Simulation summary

MS0 run on BiScOS2 (P4/nmm) finished: ΔE_f = -1.5 eV atom⁻¹
B3PW91 run on BiSF (P4/nmm), using the YSF cell parameters finished: computed smallest valence-to-conduction band gap at the same k-point = 2.569 eV
sX-LDA run on NaLiSc2S4 (P3m1), (0001) biaxial strain, ε_∥ = -4.5%, ε_⊥ = 0 finished: computed smallest valence-to-conduction band gap at the same k-point = 2.936 eV
DFT (PBEsol) run on CoNiPt2 (P-1) finished: ΔE_f = -0.1 eV atom⁻¹
DFT (LDA) run on zinc-blende CdS finished: energy relative to the P3m1 phase = -0.94 meV/atom
DFT (r2SCAN) run on SrCu2AsF8 (P-1) finished: ΔE_f = -2.4 eV atom⁻¹
WC run on PtZn8 (I4/mmm) finished: density of states N(E) averaged over approximately E_F ± 0.2 eV = 0.252 states/eV per atom
MACE-MPA-0 (machine-learned potential) run on Ga2SbAs (Ima2) (remark: doubtful: a label or description may not fit the structure that was computed) finished: total energy with respect to the Cmmm-ordered phase = 16.28 meV/atom
DFT (r2SCAN) run on TiMoTaO6 (P-31c) finished: ΔE_f = -2.8 eV atom⁻¹
DFT (r2SCAN) run on Ti6CoPt (I4/mmm) (remark: doubtful: it includes the strain energy of another functional's geometry) finished: ΔE_f = -0.3 eV atom⁻¹
DFT (r2SCAN) run on TiPt3Al5 (Imm2) finished: V/N = 17 Å³ per atom
PBEsol+DMFT run on Sc3Ni2Zn (P4/mmm) finished: largest screened d-shell local moment in the paramagnetic phase = 0.066 μB, instantaneous d-shell moment (maximum over sites) = 1.017 μB, m*/m_band = 1.111